Calculated properties

Crystal	Symmetry	System	Method	Remark	Result	expt.
TiO2	P4_2/mnm	lattice fixed to that of SnO2	GGA-PBEsol	-	elastic constant C44 88.29 GPa; transverse speed of sound in a polycrystal 4.649 km/s; elastic Debye temperature 664.0 K	unstrained TiO2 (rutile, P42/mnm): C44 124 GPa (298 K), transverse speed of sound 5.076 km/s (single crystal, 298 K, Hill average from single-crystal constants, Brillouin scattering), Debye temperature 781 K (from elastic constants, averaged acoustic velocities)
HfZrCl8	P2	-1% biaxial strain in the (100) plane	PBE+D3(BJ)	-	volume 26.9 Å³ per atom	-
Cd2SSe	Cm	Cm order with 56% unlike pairs	GGA-PBE	-	energy relative to the Cm order with 44% unlike pairs -1.601 meV/atom	-
B2 HfRu	Pm-3m	-	GGA-PBE	-	density of states within about 0.2 eV of the Fermi level 0.223 states/eV per atom; mean Fermi velocity 6.232 10⁵ m/s	-
SrGe2SiS5	Cm	-	HSE06@PBE	-	calculated smallest direct gap 1.805 eV	-
ordered Cd0.5Zn0.5S0.75Se0.25	P3m1	-	Stillinger-Weber (force field)	-	elastic constant C44 31.05 GPa	-
zinc-blende HfC	F-43m	-	DFT-LDA	-	shear modulus (Hill average) 20.22 GPa; Young's modulus (Hill average) 58.44 GPa; elastic constant C11 182.2 GPa; elastic constant C12 176.2 GPa; elastic constant C44 53.93 GPa	HfC (Fm-3m): shear modulus 179 GPa (ceramic, 298 K, self-bonded sintered compact), Young's modulus 421 GPa (298 K)
BaSnO2S	P4/mmm	-	r2SCAN+D3(BJ)	-	density of states at the Fermi level 0.059 states/eV per atom	-
MoSi2C3	P3m1	-	PET-OMat-S (machine-learned potential)	-	shear modulus (Hill average) 86.32 GPa; Young's modulus (Hill average) 227.8 GPa; elastic constant C11 358.1 GPa; elastic constant C12 126.4 GPa; elastic constant C13 114.6 GPa; elastic constant C33 472.3 GPa	-
double perovskite Ba2CaIrO6	-	+0.8% uniaxial deformation along [001]	GGA-PBE	not the ground state; doubtful	density of states within about 0.2 eV of the Fermi level 0.177 states/eV per atom; spin polarisation near the Fermi level 26.28 %; largest spin moment on one atom 1.130 μB; energy relative to the unstrained cell 0.487 meV/atom	-
TaRuCo2	P4/mmm	applied [001]–[110] shear of +1.5%	PET-OMat-S (machine-learned potential)	-	energy relative to the unstrained cell 1.465 meV/atom; shear stress 2.388 GPa	-
TaVC2	P-6m2	-	WC	-	density of states within about 0.2 eV of the Fermi level 0.568 states/eV per atom; mean Fermi velocity 4.492 10⁵ m/s	-